- SnTi2Se6 in C2/m: HSE06+D3(BJ) (remark: doubtful: it includes the strain energy of another functional's geometry) ΔH_f -0.93 eV/atom
- W2Ir3Ru3 in P-3m1: HSE06 ΔH_f -0.35 eV/atom
- TiTa2Al2 in P4/mbm: MS-B86bl ΔH_f -0.18 eV/atom
- RuRh2CoAl4 in R-3m: r2SCAN ΔH_f -0.94 eV/atom
- Ca4Sn3O10 in I4/mmm: PBEsol ΔH_f -2.24 eV/atom
- U2Cu2In in P4/mbm: HSE06 (remark: not the ground state; doubtful: it includes the strain energy of another functional's geometry) ΔH_f 0.00 eV/atom
- HfNbO4 in I-4m2: RPA@r²SCAN ΔH_f -3.08 eV/atom
- TaPt6Ga in P4/mmm: PET-OMat-S (machine-learned potential) ΔH_f -0.61 eV/atom
- CIN in P4/nmm: r²SCAN+rVV10 ΔH_f 0.44 eV/atom; vs experimental value: CIN (R3m): formation enthalpy = 39.71 kcal/mol (298 K)
- IFCl2 in P-1: vdW-DF-C09 ΔH_f -0.91 eV/atom
- Ir7Ga3 in C2/m: HSE06 ΔH_f -0.13 eV/atom
- Ti6IrPd in Pm-3: r2SCAN ΔH_f -0.48 eV/atom
- Sn3VS3Se5 in P3m1: GAM (remark: doubtful: it includes the strain energy of another functional's geometry) ΔH_f 0.07 eV/atom
- Au3SO4F in P-43m: SevenNet-l3i5 (machine-learned potential) ΔH_f -0.39 eV/atom
- ordered Sn0.25Ge0.75Te in R-3m: MACE-MPA-0 (machine-learned potential) ΔH_f -0.15 eV/atom
- vanadium(IV) telluride in P63mc: rev-vdW-DF2 ΔH_f -0.30 eV/atom
- Co2PtFe4 in I4mm: r2SCAN ΔH_f -0.16 eV/atom
- Pu2InSi in P4/mmm: LDA (remark: not the ground state) ΔH_f -0.30 eV/atom
- LiAs3O8 in C2/m: r2SCAN ΔH_f -1.40 eV/atom
- ordered Sc3P2Se0.5S0.5 in C2: PET-MAD-S 1.6 (machine-learned potential) ΔH_f -1.84 eV/atom
- Bi2SiN2O2 in P-3m1: LDA ΔH_f -0.47 eV/atom
- NbMo5 in P-3m1: PET-OMAD-S (machine-learned potential) ΔH_f -0.05 eV/atom
- TiBi in P63/mmc, started as NiAs type: OFR2 ΔH_f -0.20 eV/atom
- ZnPbSi4N2 in P-6m2: HSE06 (remark: doubtful: it includes the strain energy of another functional's geometry) ΔH_f 0.27 eV/atom
- Ba2ZnPBi in Cmc21: PET-OMat-S (machine-learned potential) ΔH_f -0.78 eV/atom
- KMnBiCl6 in P312, FM: r2SCAN ΔH_f -1.57 eV/atom
- FeCo3Au3 in R3m: PBEsol ΔH_f 0.29 eV/atom
- TaCu3 in Pmmn: MACE-MPA-0 (machine-learned potential) ΔH_f 0.10 eV/atom
- MnVSe3 in P21/m: PET-OMat-S (machine-learned potential) (remark: doubtful: it includes the strain energy of another functional's geometry) ΔH_f -0.59 eV/atom
- AuCuBi2O2Se2 in P-4m2: WC (remark: doubtful: it includes the strain energy of another functional's geometry) ΔH_f -0.60 eV/atom
- Mo2IrCo5 in Amm2: revTPSS (remark: doubtful: it includes the strain energy of another functional's geometry) ΔH_f -0.08 eV/atom
- ordered Sr0.5Ca0.5AuIn4 in Pmm2: r2SCAN ΔH_f -0.38 eV/atom